Ba_Hf in monoclinic hafnium dioxide (total magnetization (μB): 0 for q = 0, 1 for q = -1) was studied in HSE06 (remark: one charge is never the lowest (negative U); from an extrapolated curve; such values missed their lab check), where its relaxation energy (charge 0, from the geometry of charge -1) equals 2.39 eV and its Huang Rhys factor (charge 0, from the geometry of charge -1) equals 50.
Within dielectric-dependent range-separated hybrid r²SCAN, Si substituting for W in free-standing monolayer WSi2N4 (remark: such values missed their lab check) is found to have a transition level above valence band (-1/-2) of 2.31 eV, a transition level below conduction band (-1/-2) of 0.95 eV and a transition level relative to the vacuum level (-1/-2) of -3.48 eV.
The reaction SiH4(g) → SiH3* + H* (dissociative adsorption) at the two atoms of the upper terrace's last dimer (bare Si and bare Si) on bare Si(001)-(2×1) surface with rebonded SB steps (cell cross-section 4.73 nm² parallel to the surface) was studied in r²SCAN+rVV10 (remark: the steps were kept buckled, though a level form with spins is lower in some methods), where its zero-point correction to the activation barrier (from the adsorbed state) equals 0.00 eV, its zero-point correction to the transition-state energy (relative to the separated reactants) equals 0.02 eV, its zero-point correction to the adsorption energy before reaction equals 0.02 eV and its zero-point correction to the reaction energy (from the separated reactants to the product) equals 0.06 eV.
Within r²SCAN molecular dynamics, the recoil ejection of CuBr from the surface of initially bare Cu(111), then modified (added Br: 1.5 per nm²) (kick along the outward normal to the group CuBr as a whole with ligands that it shared with its neighbours, which has 9 Cu-Cu and 2 Br-Cu bonds to the surface and whose Cu lies 2.02 Å below the highest atom, 0.66 nm² cell at 0 K, one trajectory after a recoil of 5.29 eV) is found to have a magnetic moment within the CuBr's atomic spheres (at 21.85 fs) of 0.00 μB, a magnetic moment within the CuBr's atomic spheres (at 43.33 fs) of 0.00 μB, a magnetic moment within the CuBr's atomic spheres (at 65.67 fs) of 0.00 μB, a magnetic moment within the CuBr's atomic spheres (at 90.84 fs) of 0.00 μB, a magnetic moment within the CuBr's atomic spheres (at 120.77 fs) of 0.00 μB and a magnetic moment within the CuBr's atomic spheres (at 163.38 fs) of 0.00 μB.
atomic O adsorbed on bare bixbyite In2O3(111) (adsorbate density 0.56 nm^-2) was studied in r²SCAN+rVV10 (remark: a bond of the surface opens), where its net Bader charge on the adsorbate equals -0.59 e, its vacuum level shift on adsorption equals 0.25 eV and its magnitude of the adsorbate's Hirshfeld spin moment equals 0.00 μB.
Within transition-state theory on HSE06-D3(BJ)//r²SCAN+rVV10, the reaction [C4H12NSi]* + Ru(dmbd)(CO)3 → [C4H12NSi]Ru(dmbd)(CO)2* + CO (Ru(dmbd)(CO)3 = tricarbonyl(2,3-dimethylbutadiene)ruthenium) at a full inhibitor layer of bis(dimethylamino)dimethylsilane (bound by SiMe2(NMe2)2 + H* → SiC4H12N* + C2H7N; 2.1 per nm²) on amorphous SiO2 with 4.1 OH per nm² (1.45 nm² cell, gas at 10 Pa) (remark: not checked against measurements; an unconfirmed saddle; one patch of a glass that a learned potential made; the slab has a lower form; with estimated vibrations) is found to have a log10 of the net rate per site in s⁻¹, ignoring competing reactions (150 °C) of -19.4, a log10 of the net rate per site in s⁻¹, ignoring competing reactions (250 °C) of -16.4 and a log10 of the net rate per site in s⁻¹, ignoring competing reactions (350 °C) of -14.3.
A Ga atom (bonded to 5 O; to 4 O without the defect; 3.92 Å from the defect) at interstitial H (charge -1; as H on metal; nearest metals Ga at 1.6 Å, Ga at 1.9 Å, Ga at 2.8 Å, Ga at 2.9 Å and Ga at 2.9 Å) in non-crystalline Ga2O3 was studied in LAK on r²SCAN geometries (remark: such values missed their lab check; a learned potential made the glass; usually not the lowest form at this charge), where its quadrupole coupling C_Q of ⁷¹Ga equals -10.7 MHz.
Within rev-vdW-DF2, substitutional W at the Rh site 0.2 Å below the Al/Rh-terminated RhAl(110) surface (remark: this method missed its lab check on pure metals) is found to have a substitution energy (W taken from solid W, Rh returned to solid Rh) of 3.55 eV and a segregation energy (from the like site 4.3 Å deep, negative if this site is favored) of 0.08 eV.
Measurements on TiSi2 (Fddd) find a work function of 3.95 eV. A (1 1 1) slab of TiSi2 (titanium disilicide) (Fddd) (outer planes as cut: Si/Si/Ti/Ti at depths of 0.0/0.9/1.3/2.2 Å, axes: 4.8 × 8.3 × 8.5 Å) was studied in optB88-vdW//rev-vdW-DF2 (remark: not checked against measurements), where its work function equals 4.66 eV.
A Ga atom (neighbours O at 1.83, 1.83 and 1.84 Å; H at 1.64 Å; nearest metal Zn at 2.93 Å; 1.64 Å from the defect) at an O vacancy holding one H (charge +1; as H on metal; the missing O was bonded to 1 Ga and 3 Zn; nearest metals Ga at 1.8 Å, Zn at 2.1 Å, Zn at 2.3 Å, Zn at 2.8 Å and Zn at 2.9 Å) in a-InGaZnO4 obtained at a quenching rate of 270 K ps⁻¹ was studied in HSE06 on r²SCAN geometries (remark: such values missed their lab check; a learned potential made the glass; the sign means little, as η is near 1), where its quadrupole coupling C_Q of ⁷¹Ga equals 10.8 MHz and its field-gradient asymmetry η equals 0.88.
wurtzite AlN with La on 16.7% of the cation sites, with the dopants filling whole columns along c (stress-free, Al40La8N48 cell, lowest unconstrained path found for polarization reversal in 48 formula units) was studied in r²SCAN (remark: not checked against measurements), where its switching barrier equals 80.9 meV per formula unit.
the gas-phase reaction WCl(NH2)5 → W(NH2)5 + Cl was studied in PBE0-D3(BJ), where its bond dissociation enthalpy at 298 K equals 270.2 kJ/mol and its reaction entropy at 298 K and 1 bar equals 152 J/(mol K).
An O atom (of a hydroxyl; neighbours In at 2.07 Å (which has 6 O), In at 2.21 Å (4 O), In at 2.54 Å (7 O); H at 0.973 Å; 0.97 Å from the defect) at interstitial H (charge -1; as a hydroxyl; nearest metals In at 2.4 Å, In at 2.5 Å, In at 2.8 Å, In at 2.9 Å and In at 2.9 Å) in amorphous In-Ga-Zn oxide (In:Ga:Zn = 4:1:1) was studied in r²SCAN (remark: such values missed their lab check; a learned potential made the glass; it may ionize in a larger cell; metals trap two of the electrons, and in HSE06 such forms are almost never as stable as charge +1; includes a lasting rearrangement of the glass; the sign means little, as η is near 1), where its quadrupole coupling C_Q of ¹⁷O equals -6.05 MHz and its field-gradient asymmetry η equals 0.91.
Within ωB97M-V/SMD//B3LYP-D4, the aqueous cleavage of the Zn-O bond of Zn(OH)(H2O)2-OZn(OH)(H2O)2 (a cluster model of an oxide of In, Ga, Zn or Sn, such as IGZO or ITO) by oxalic acid (explicit solvation by 3 further H2O, 1 mol dm⁻³ etchant, mechanism in which the metal first coordinates the new ligand) (remark: this method missed its lab check; includes the metal's uptake of water; the metal may hold too few waters; forms with a further bridge, which can be much lower, were left out) is found to have an electronic energy of the reactant complex relative to the separated reactants of -160.3 kJ/mol, an electronic energy of the first transition state relative to the separated reactants (Zn-O forms) of -159.2 kJ/mol, an electronic energy of the first intermediate relative to the separated reactants (with the bond whole and a new group other than water on the metal) of -173.8 kJ/mol, an electronic energy of the second transition state relative to the separated reactants (Zn-O forms) of -158.2 kJ/mol, an electronic energy of the second intermediate relative to the separated reactants (with the bond whole and a new group other than water on the metal) of -191.1 kJ/mol and an electronic energy of the third transition state relative to the separated reactants (Zn-O breaks) of -155.3 kJ/mol.
Within LAK on r²SCAN geometries, an O atom (bonded to 1 In, 2 Ga and 1 Zn; 4.00 Å from the defect) at interstitial H (charge -1; as H on metal; nearest metals Ga at 1.8 Å, Zn at 1.9 Å, In at 2.0 Å, Ga at 3.3 Å and Zn at 3.7 Å) in a-In–Ga–Zn–O with cation ratio In:Ga:Zn = 2:2:1 (remark: such values missed their lab check; a learned potential made the glass; usually not the lowest form at this charge) is found to have a quadrupole coupling C_Q of ¹⁷O of 4.22 MHz.
adsorbed VOCl3 on hydroxylated alpha-Al2O3(0001), 15.3 bridging OH/nm² (not dissociated, surface concentration 0.73E14 cm-2) was studied in r²SCAN+rVV10, where its net Bader charge on the adsorbate equals -0.03 e and its vacuum level shift on adsorption equals 0.04 eV.
Within r²SCAN+rVV10, a free-standing slab model of the anatase (I41/amd) TiO2 (101) surface containing 4 cation layers (double-sided adsorption, 2 HCl per side per (2×1) cell of 39 Å²) (remark: not checked against measurements) is found to have an effective coordination number in cation layer 1 (counted from the surface, mean of both faces) of 5.9 and an effective coordination number in cation layer 2 (counted from the surface, mean of both faces) of 5.9.
Within DD-PBE0, H_i defect in amorphous Ga-Zn oxide, cation ratio Ga:Zn = 1:5 (N = 150 atoms, sample 4) (remark: a learned potential made the glass; the activation energy is too high, to judge by measurements; the highest saddle's energy is only estimated) is found to have a long-range migration barrier from the deepest site (charge +1) of 1.03 eV.
The etch step (*N)2(*NH)SiF + H2O(g) → (*N)2SiF(OH)···*NH2 (H2O adding across the Si-N back bond (to *NH)) on β-Si3N4(0001) with 6.0 OH and 6.0 NH per nm² (1.50 nm² cell) was studied in transition-state theory on r²SCAN+rVV10 (remark: this method missed its lab check on barriers; the surface is metastable, as it has a lower form), where its log10 of the rate of crossing the barrier in s⁻¹ (from the gas at 1 Torr, per free site, 25 °C) equals -18.7, its log10 of the rate of crossing the barrier in s⁻¹ (from the gas at 1 Torr, per free site, 250 °C) equals -9.9, its log10 of the rate of crossing the barrier in s⁻¹ (from the gas at 1 Torr, per free site, 600 °C) equals -5.1, its log10 of the rate constant of crossing the barrier in s⁻¹ (from the adsorbed state, 25 °C) equals -17.5, its log10 of the rate constant of crossing the barrier in s⁻¹ (from the adsorbed state, 250 °C) equals -4.8 and its log10 of the rate constant of crossing the barrier in s⁻¹ (from the adsorbed state, 600 °C) equals 1.9.
An In atom (bonded to 5 O; 3.82 Å from the defect) at an O vacancy holding one H (charge +1; as H on metal; the missing O was bonded to 1 In, 1 Ga and 1 Zn; nearest metals Ga at 1.6 Å, In at 2.1 Å, Zn at 2.4 Å, Zn at 3.2 Å and Zn at 3.3 Å) in a-In–Ga–Zn–O with cation ratio In:Ga:Zn = 1:1:2 was studied in r²SCAN (remark: such values missed their lab check, which had only other elements; a learned potential made the glass), where its quadrupole coupling C_Q of ¹¹⁵In equals 209 MHz and its field-gradient asymmetry η equals 0.53.
Sn2Mg2Ba (P4/nmm) (crystal structure from r2SCAN) was studied in r²SCAN, where its mean Fermi velocity equals 9.46 ×10⁵ m/s.
The reaction Hf(NMe2)4 → Hf(NMe2)3* + NMe2* (Hf(NMe2)4 = tetrakis(dimethylamido)hafnium) at a full inhibitor layer of (dimethylamino)trimethylsilane (bound by SiMe3(NMe2) + H* → SiC3H9* + C2H7N; 2.7 per nm²), less one molecule per cell, on model native oxide of Mo: a-MoO3, 4.1 OH nm⁻² (supercell area 1.46 nm², p_gas = 10 Pa) was studied in transition-state theory on optB88-vdW//r²SCAN+rVV10 (remark: not checked against measurements; from a constrained structure, not a true saddle; its electronic state is in doubt; one patch of a glass that a learned potential made; the product can fall back, so it assumes a further step that takes 1 s; with estimated vibrations), where its log10 of the net rate per site in s⁻¹, ignoring competing reactions (150 °C) equals -4.6, its log10 of the net rate per site in s⁻¹, ignoring competing reactions (250 °C) equals -4.3 and its log10 of the net rate per site in s⁻¹, ignoring competing reactions (350 °C) equals -6.1.
Within rev-vdW-DF2, a cluster of 6 Mo atoms on a single layer of 1T-HfS2 (unreacted adsorbed state) (remark: the same calculation in r2SCAN+rVV10 missed its lab check; rests on an intact structure that is metastable against reacting with the surface; the flat form isn't level) is found to have an energy of the heaped or upright form less the flat-lying form of -1.80 eV.
Within rev-vdW-DF2, cyclo[CH2CH2CH2CH2CH2] adsorbed on N-terminated ε-TaN(10-11) (remark: this method missed its lab check on binding energies) is found to have a harmonic free energy of adsorption at 10 Pa (200 °C) of 0.44 eV, a harmonic free energy of adsorption at 10 Pa (300 °C) of 0.69 eV and a harmonic free energy of adsorption at 10 Pa (400 °C) of 0.93 eV.
Within r²SCAN + Landauer transport, C at the (11-22)[1-100] symmetric tilt grain boundary in hcp Ru (interstitial, 4.23 solute atoms per nm²) (remark: this method missed its lab check on pure metals' clean boundaries; may not be converged) is found to have a specific resistance added to the clean boundary's of 0.020 fΩ m², a specific resistance of 0.412 fΩ m², a mean electron reflection probability of 40.8 % and a Landauer conductance per area of 0.9923 ×10¹⁵ S/m².
Within r²SCAN+rVV10 + harmonic transition-state theory on rescaled rev-vdW-DF2 geometries and vibrations, near-surface N out-diffusion in Mo(110) (1.8 N/nm², subsurface (≤ 2.15 Å deep) → surface, most stable site of each) is found to have a log10 of the rate constant in s⁻¹ (200 °C) of 9.0, a log10 of the rate constant in s⁻¹ (300 °C) of 9.7 and a log10 of the rate constant in s⁻¹ (400 °C) of 10.2.
Pd on Al's site in Pd2Al3 (P-3m1) (the 2d Al site) was studied in RPBE + defect scattering theory (remark: not checked against measurements), where its residual resistivity in the dilute limit (averaged over directions) equals 10.3 μΩ cm per at.%.
the reaction Me-amd* → CH3NC(CH2)NCH3* + H* on Si-terminated NiSi2(111) (Me-amd: N,N'-dimethylacetamidinate) was studied in harmonic transition-state theory on RPBE//rev-vdW-DF2, where its log10 of the forward rate constant in s⁻¹ (200 °C) equals 2.1, its log10 of the forward rate constant in s⁻¹ (300 °C) equals 3.9, its log10 of the forward rate constant in s⁻¹ (400 °C) equals 5.2 and its log10 of the backward rate constant in s⁻¹ (300 °C, per site at unit coverages) equals 7.2.
Within LAK + Boltzmann transport with a constant mean free path, PdScSi (Pnma) (r2SCAN cell and atomic positions, with c > a > b) (remark: not checked against measurements) is found to have a transverse orbital magnetoresistance Δρ/ρ (averaged over three axes, with field times mean free path at 100 T nm) of 1.7 %, a transverse orbital magnetoresistance Δρ/ρ (averaged over three axes, with field times mean free path at 1000 T nm) of 48 %, a longitudinal orbital magnetoresistance Δρ/ρ (averaged over three axes, with field times mean free path at 100 T nm) of 0.89 % and a longitudinal orbital magnetoresistance Δρ/ρ (averaged over three axes, with field times mean free path at 1000 T nm) of 22 %.
atomic O adsorbed on Si0.5Ge0.5(100)-(2×1), with one H on each dimer atom (adsorbate density 0.82 nm^-2) was studied in r²SCAN+rVV10 (remark: one random arrangement of the alloy; a bond of the surface opens), where its shortest bond from adsorbate O to surface Si equals 1.64 Å.
substitutional Al on an Zn site with added H near the amorphous Al2O3/amorphous InGaZn4O7 interface (2.3 Å into the a-InGaZn4O7 from interface 1) was studied in r²SCAN (remark: one site in one model; not checked against measurements), where its passivation reaction energy (negative if exothermic) exchanging atoms with H2 molecules (Fermi level at mid-gap of amorphous InGaZn4O7) equals -1.17 eV.
The reaction Ru(dmbd)(CO)3 → Ru(dmbd)(CO)2* + CO* (Ru(dmbd)(CO)3 = tricarbonyl(2,3-dimethylbutadiene)ruthenium) at a full inhibitor layer of acetylacetone (enol) (bound by Hacac → C5H7O2* + ½ H2; 3.4 per nm²), less one molecule per cell, on clean TiN(100) (cell footprint 1.78 nm²) was studied in r²SCAN+rVV10 (remark: not checked against measurements), where its transition-state energy (relative to the separated reactants) equals 0.62 eV, its shift of the transition-state energy by the inhibitor (inhibited less uninhibited surface, each at its best site) equals 1.61 eV and its reaction energy (from the separated reactants to the adsorbed products) equals -0.34 eV.